natisite-type TiLi<sub>2</sub>GeO<sub>5</sub>, under an applied pressure of 10 GPa
functional: DFT-PBEsol
change in volume: -8.424 %

NbTi<sub>2</sub>PbO<sub>6</sub> (P4/mmm)
functional: DFT-PBE
density of states within about 0.2 eV of the Fermi level: 0.727 states/eV per atom